According to HSE06 on r2SCAN geometries, an In atom (bonded to 5 O and 1 H; to 6 O without the defect; 2.19 Å from the defect) at an O vacancy holding two H (charge +2; as one H on metal and a hydroxyl; the missing O was bonded to 2 In and 2 Zn; nearest metals In at 2.0 Å, In at 2.2 Å, Zn at 2.2 Å, Zn at 2.3 Å and Ga at 3.4 Å) in low-density amorphous structure of InGaZnO4 at 5.24 grams per cubic centimetre (remark: such values missed their lab check, which had only other elements; a learned potential made the glass; the sign means little, as η is near 1) has an indium-115 quadrupolar coupling C_Q of 272 MHz.